Calculated properties

Formula & System & Theory & Remark & Result \\
\hline
substitutional Zn at the Ti site 4.7 Å below the Si-terminated C54-TiSi$_{2}$(111) surface & shortest axis a, longest axis c & r²SCAN+rVV10 on rescaled rev-vdW-DF2 geometries & the same calculation in rev-vdW-DF2 missed its lab check on pure metals; the clean surface is partly reconstructed & Zn_Ti defect formation energy with chemical potentials from solid Zn and solid Ti 3.62 eV \\
Rh(110) with one top-layer Rh atom replaced by Ru & - & rev-vdW-DF2 & this method missed its lab check on pure metals & Ru_Rh defect formation energy with chemical potentials from solid Ru and solid Rh 0.40 eV; E$_{seg}$ (vs. equivalent site 5.2 Å deep, negative when this site is preferred) 0.37 eV \\
chlorine replacing one tantalum atom 3.7 Å below the nitrogen-terminated (10-11) face of ε-phase TaN & structural relaxation displaces chlorine from the site & rev-vdW-DF2 & this method missed its lab check on pure metals; metastable, as a structure with a displaced host atom lies over 1 eV lower & E$_{sub}$ (Cl from HCl(g) − ½H$_{2}$(g), Ta to Ta(s)) 7.41 eV \\
single F_Ir defect on a site 0.7 Å under the stepped (211) surface of Ir & structural relaxation displaces fluorine from the site & BEEF-vdW on rescaled rev-vdW-DF2 geometries & the same calculation in rev-vdW-DF2 missed its lab check on pure metals; metastable, as the impurity lies lower away from the site & E$_{sub}$ (F from HF(g) − ½H$_{2}$(g), Ir to Ir(s)) 1.69 eV; E$_{seg}$ (vs. equivalent site 4.6 Å deep, negative when this site is preferred) -2.65 eV \\
In incorporated at one Si lattice site lying 2.1 Å under the mixed Ru/Si termination of CsCl-type RuSi(110) & - & r²SCAN+rVV10 on rescaled rev-vdW-DF2 geometries & the same calculation in rev-vdW-DF2 missed its lab check on pure metals & energy change on replacing one silicon atom with indium drawn from gaseous InH$_{3}$ less 3/2 H$_{2}$, the removed atom going to solid silicon 0.28 eV; E$_{seg}$ (vs. equivalent site 4.2 Å deep, negative when this site is preferred) 0.17 eV \\
substitutional Br at a site 4.4 Å below the Ru(10-11) surface & - & rev-vdW-DF2 & this method missed its lab check on pure metals & E$_{sub}$ (Br from HBr(g) − ½H$_{2}$(g), Ru to Ru(s)) 4.13 eV \\
Ni/Si-terminated NiSi(010) with one Si atom in the outermost plane replaced by W & b < a < c setting & r²SCAN+rVV10 on rescaled rev-vdW-DF2 geometries & the same calculation in rev-vdW-DF2 missed its lab check on pure metals & W_Si defect formation energy with chemical potentials from solid W and solid Si 2.95 eV; E$_{seg}$ (vs. equivalent site 5.0 Å deep, negative when this site is preferred) -0.47 eV \\
single Mg-for-Si substitution in the terminating Si plane of NbSi$_{2}$(10-12) & - & r²SCAN+rVV10 on rescaled rev-vdW-DF2 geometries & the same calculation in rev-vdW-DF2 missed its lab check on pure metals & Mg_Si defect formation energy with chemical potentials from solid Mg and solid Si 1.14 eV; E$_{seg}$ (vs. equivalent site 4.1 Å deep, negative when this site is preferred) -0.51 eV \\